Crystal & Space group & System & Functional & Remark & Result & measured \\
\hline
wurtzite AlN with 2.08% Li and 4.17% Hf on the cation sublattice & - & fully relaxed, single Al$_{45}$Hf$_2$LiN$_{48}$ SQS & HSE06 & - & c-axis longitudinal speed of sound under open-circuit conditions 10.03 km/s & - \\
orthorhombic dinickel silicide & #62 & one O atom captured by the Ni monovacancy, symmetry-distinct Ni site of lowest energy, 2 O–Si and 2 O–Ni contacts & r2SCAN & - & net Bader charge of oxygen -1.58 e; V$_{Bader}$(O) 10.2 Å^3 & - \\
β-Si3N4(0001) with 6.0 Cl and 6.0 NH per nm² & - & recoil ejection of Cl from the surface, topmost Cl, bonded to 1 surface Si atom, initial velocity along the outward normal, 1.50 nm² supercell, T = 0 K & r2SCAN molecular dynamics & not checked against measurements & outward E$_{kin}$ of Cl after escape (estimate for 7.079 eV recoil) 1.63 eV & - \\
CuAu-ordered GaAlAs$_2$ & #115 & iridium incorporated on the aluminum sublattice, atomically ordered alloy, growth limit most favourable to defect formation, iridium and aluminum chemical potentials of -1.11 and -0.96 eV, respectively, measured from the elements & r2SCAN with HSE06 band edges & not checked against measurements & defect formation energy at the valence band maximum (q = +2) 1.95 eV; defect formation energy at the valence band maximum (q = -1) 4.11 eV; defect formation energy at the valence band maximum (q = -2) 5.95 eV & - \\
a-InZnO (In:Zn = 5:1) & - & O atom (of a hydroxyl; neighbours In at 2.10 Å (which has 5 O), In at 2.23 Å (5 O), In at 2.30 Å (5 O); H at 0.974 Å; 0.97 Å from the defect) at interstitial H (charge -1; as a hydroxyl; nearest metals In at 2.4 Å, In at 2.7 Å, In at 2.7 Å, In at 2.7 Å and In at 2.8 Å) & LAK ΔSCF on r2SCAN geometries & a learned potential made the glass; it may ionize in a larger cell; metals trap two of the electrons, and in HSE06 such forms are almost never as stable as charge +1; without the cell's charged background, about 0.2 eV higher per unit of positive charge & O 1s core-level binding energy shift relative to the O average in the defect-free film 1.46 eV & - \\
hydroxylated hexagonal La2O3(0001), with 10.0 OH per nm² & - & Mo atom (in ClMoO2; bonded to 2 O and Cl, and to 2 O of the surface) of the adsorbed product of the step O-H* + MoO2Cl2 → O-MoO2Cl* + HCl, coverage 0.83 per nm² & r2SCAN ΔSCF on r2SCAN+rVV10 geometries & not checked against measurements; one of several forms of this termination; the surface is metastable, as it has a lower form; the product may have lower forms; less sure for a transition metal in a compound & initial-state Mo 3d5/2 binding-energy shift vs. Mo bound to 2 O and 2 Cl in MoO$_2$Cl$_2$(g) -2.07 eV & - \\
gaseous ScCp2Cl & - & - & ωB97X-D3(BJ) & - & total dipole moment 3.62 D & - \\
tetragonal tungsten silicide & #139 & randomly distributed W_Si substitutional defects, 12.2 defects per 100 lattice sites, i.e. 18% of the Si sublattice, static lattice, directionally averaged & PBEsol + Kubo-Greenwood & not checked against measurements; the true value may be far higher, owing to localization; the host has few or slow carriers, so it may be off severalfold; spin-orbit coupling, which is left out, would probably raise it; a cell changed shape, which a film might not allow & residual resistivity ρ$_0$ 292 micro-ohm cm; ratio of residual resistivity ρ$_0$ to defect content 24 μΩ cm per % of sites & - \\
gaseous Al(NH2)3 & - & name: triamidoaluminium & B2GP-PLYP-D3(BJ)//ωB97X-D3(BJ) & - & vertical ionization potential 9.21 eV & - \\
4H-SiC & P63mc & F on C's site next to P on Si's site, 4H polytype, charge +1, spin 1/2, on the hexagonal site of Si and the quasi-cubic site of C, about C1 symmetry, nucleus: P with 3 C at 1.84 to 1.87 Å, part of the defect, 3.23 Å from the atom with the most spin & PBEsol on HSE06 geometries & - & net spin within the atom's Voronoi cell 0.098 electrons & - \\
gas-phase reaction Ge(NMe2) → Ge + NMe2 & - & - & ωB97M-V//PBE0-D3(BJ) & not checked against measurements & reaction enthalpy for bond cleavage at 298 K 300.9 kJ/mol; ΔG$_{rxn}$ at 298 K and 1 bar 262 kJ/mol; ΔG$_{rxn}$ at 500 K and 1 bar 235 kJ/mol; ΔG$_{rxn}$ at 700 K and 1 bar 208 kJ/mol & - \\
tetragonal P42/nmc Hf$_{0.5}$Zr$_{0.5}$O$_2$ with Sc substituting 6.25% of the cation sites and charge-compensating vacancies on 1.56% of the O sites & - & Hf$_{15}$Zr$_{15}$Sc$_2$O$_{63}$ SQS supercell, one configuration, matched to the polar phase's (001) plane at -2% biaxial strain, own lowest-energy orientation & HSE06 on r2SCAN+rVV10 geometries & not checked against measurements & computed bandgap energy (counting any defect levels) 5.7 eV & - \\
delta-Ni2Al3 & P-3m1 & - & r2SCAN & - & lattice parameter along the a axis 4.006 Å; cell length c 4.866 Å & a = 4.028, c = 4.891 Å (hexagonal) \\
bare Mo(110) & - & bis(ethylbenzene)molybdenum adsorbed on a full inhibitor layer of bis(dimethylamino)dimethylsilane (bound by SiMe2(NMe2)2 → SiC6H17N2* + ½ H2; 2.0 per nm²), 1.54 nm² cell & rev-vdW-DF2//r2SCAN+rVV10 & not checked against measurements; a structure isn't fully relaxed & E$_{ads}$ of the molecule (negative = bound) -0.73 eV & - \\
reaction cyclo[CCCHCHCHCH]* → CCHCHCHCHC* on Si-terminated TiSi(210) (axes b < c < a) & - & - & RPBE//rev-vdW-DF2 & not checked against measurements & surface reaction energy ΔE, each adsorbate in its own cell 0.34 eV & - \\
hexagonal titanium & #194 & vacancy-trapped hydrogen, H in 5-fold Ti coordination & r2SCAN & - & energy quantum of the softest of the three localised hydrogen vibrations with the host held fixed 123 meV; H LVM energy (middle of 3 modes, fixed host) 125 meV; highest vibrational mode energy ħω of H (host atoms fixed) 133 meV & - \\